Simulation summary

Q: What does r2SCAN+rVV10 give for Ti2AsSe2 (space group R-3m, no. 166)?
A: The single-layer strain on separation from the parent crystal is 0.0 %, the interlayer d-spacing of the bulk is 9.05 Å and the shortest interlayer contact is 3.65 Å.

Task: estimate the DFT (r2SCAN) result for NiAg2Ba2O2Se2(103) (space group I4/mmm, no. 139) (terminated by half a plane of OSe2 over BaAg).
Answer: surface energy per unit area 0.70 J/m^2

Q: What does r2SCAN+rVV10 with HSE06 band edges give for the point defect Br_I in Nb3TeI7 (space group P3m1, no. 156) (3d site at (0.83, 0.17, 0.74), in equilibrium with the decomposition phases)?
A: The defect formation enthalpy with the Fermi energy at midgap is 0.02 eV.

Task: estimate the hybrid DFT (HSE06) result for the C_Al-Si_Al associate in corundum (alumina).
Answer: (+3/+2) defect level above the top of the valence band 0.08 eV, (+3/+2) defect level below the bottom of the conduction band 8.03 eV, (+2/+1) defect level above the top of the valence band 4.38 eV, (+2/+1) defect level below the bottom of the conduction band 3.72 eV, (+1/0) defect level above the top of the valence band 4.73 eV and (+1/0) defect level below the bottom of the conduction band 3.38 eV

Q: What does r2SCAN with HSE06 band edges give for the point defect V_Sb in PdCuSbS3 (space group P2_12_12_1, no. 19) (remark: further charges may be stable)?
A: The (+1/-2) defect level above the top of the valence band is 0.50 eV, the (+1/-2) defect level below the bottom of the conduction band is 0.84 eV, the (-2/-3) defect level above the top of the valence band is 1.04 eV and the (-2/-3) defect level below the bottom of the conduction band is 0.30 eV.

Task: estimate the DFT (r2SCAN) result for Sn2Pt2VSc(011) (space group Pmn2_1, no. 31) (terminated by Pt0.5Sn (out of ScPtSn) over VPtSn, from the bulk band edges).
Answer: VBM depth below vacuum 4.50 eV

Task: estimate the r2SCAN with HSE06 band edges result for the point defect Sb_Ti in TiScSbO6 (space group P-31c, no. 163) (remark: further charges may be stable).
Answer: (+1/0) defect level above the top of the valence band 3.84 eV and (+1/0) defect level below the bottom of the conduction band 0.60 eV

Task: estimate the r2SCAN+rVV10 with HSE06 band edges result for the point defect N_Se in Ga2BaSe4 (space group Cccm, no. 66) (Wyckoff position 8l (0.24, 0.91, 0), growth limit with the lowest defect formation energy).
Answer: defect formation enthalpy with the Fermi energy at midgap 2.59 eV

Q: What does hybrid DFT (HSE06) give for interstitial V in ScVO2(SeO3)2 (space group P21/c)?
A: The (+5/+4) defect level above the top of the valence band is 0.12 eV, the (+5/+4) defect level below the bottom of the conduction band is 3.84 eV, the (+4/+2) defect level above the top of the valence band is 0.91 eV, the (+4/+2) defect level below the bottom of the conduction band is 3.05 eV, the (+2/-1) defect level above the top of the valence band is 2.59 eV and the (+2/-1) defect level below the bottom of the conduction band is 1.37 eV.

Q: What does r2SCAN+rVV10 with HSE06 band edges give for interstitial Sb in BaAgSb (space group P63/mmc) (remark: further charges may be stable)?
A: The no. of unpaired e⁻ (charge -1) is 0.00 and the no. of unpaired e⁻ (charge -2) is 1.

Task: estimate the r2SCAN with HSE06 band edges result for the point defect Ta_i in baddeleyite-type tantalum oxynitride (remark: further charges may be stable).
Answer: (+2/+1) defect level above the top of the valence band 2.23 eV and (+2/+1) defect level below the bottom of the conduction band 0.90 eV

Task: estimate the DFT (r2SCAN) result for the dilute point defect O_B in NiTaB2 (space group Pnma, no. 62).
Answer: solution energy referenced to the solute chemical potential at saturation 4.81 eV and misfit volume ΔV 5.1 Å³ per solute atom

Q: What does DFT (r2SCAN) give for Cr3Sr2As2O2(114) (space group I4/mmm, no. 139) (terminated by half a plane of Cr over SrAs)?
A: The tensile surface stress τ averaged over in-plane directions is 0.2 N/m.

Q: What does r2SCAN+rVV10 give for a self-trapped hole polaron in AlICl6 (space group P2_1, no. 4)?
A: The stabilisation energy of the self-trapped state is 0.22 eV, the trap level above the valence band edge is 0.73 eV and the energy cost of the lattice distortion is 0.51 eV.

Q: What does r2SCAN with HSE06 band edges give for Sm on Sn's site in Be2SnGeP4 (space group I-4)?
A: The number of unpaired spins in the +1 charge state (4f electrons not counted) is 0.00, the number of unpaired spins in the 0 charge state (4f electrons not counted) is 1 and the number of unpaired spins in the -1 charge state (4f electrons not counted) is 0.00.

Q: What does DFT (r2SCAN) give for the (100) surface of La2NiAgZn (space group P21/m) (ending in Zn over Ag)?
A: The tensile surface stress τ averaged over in-plane directions is 0.3 N/m.

Q: What does DFT (r2SCAN) give for δ-SnAu(0001) (terminated by Sn over Au)?
A: The WF is 4.35 eV.

Task: estimate the DFT (r2SCAN) result for the (001) facet of BaZnOS (barium zinc oxysulfide) (space group Cmcm, no. 63) (terminated by half a plane of BaZnS over O).
Answer: surface energy per unit area 0.71 J/m^2

Task: estimate the hybrid DFT (HSE06) result for the (100) surface of YB3O6 (space group Ibam) (ending in 2 O over B, from the bulk band edges).
Answer: VBM depth below vacuum 7.87 eV

Task: estimate the r2SCAN with HSE06 band edges result for interstitial O in Ba2SrSeO6 (space group Fm-3m) (remark: further charges may be stable).
Answer: (0/-1) defect level above the top of the valence band 3.49 eV, (0/-1) defect level below the bottom of the conduction band 1.07 eV, (-1/-2) defect level above the top of the valence band 3.55 eV and (-1/-2) defect level below the bottom of the conduction band 1.01 eV

Task: estimate the r2SCAN+rVV10 with HSE06 band edges result for the point defect Fe_Ga in CuAu-I ordered GaInAs2 (space group P-4m2, no. 115) (in the growth environment that most promotes this defect).
Answer: charge-state +2 formation energy (E_F at the VB maximum) 1.89 eV, charge-state +1 formation energy (E_F at the VB maximum) 1.27 eV, charge-state 0 formation energy (E_F at the VB maximum) 0.90 eV, charge-state -1 formation energy (E_F at the VB maximum) 1.44 eV and charge-state -2 formation energy (E_F at the VB maximum) 2.92 eV

Q: What does r2SCAN+rVV10 give for Tl2Na2OBr2 (space group I4/mmm, no. 139)?
A: The energy cost of exfoliation per unit area (ΔE_exf) is 11.3 meV Å⁻², the E_exf per atom is 36 meV atom⁻¹ and the exfoliation energy from a more stable stacking is 19.3 meV Å⁻².

Q: What does r2SCAN+rVV10 give for Cd2TeSe(102) (space group I-42d, no. 122) (terminated by Cd over Cd2Te2Se2)?
A: The tensile surface stress τ averaged over in-plane directions is 0.3 N/m.

Q: What does r2SCAN with HSE06 band edges give for Fe on Hf's site in HfS2 (space group Fd-3m) (remark: further charges may be stable)?
A: The no. of unpaired e⁻ (charge +3) is 3, the no. of unpaired e⁻ (charge +1) is 3, the no. of unpaired e⁻ (charge -1) is 5 and the no. of unpaired e⁻ (charge -2) is 4.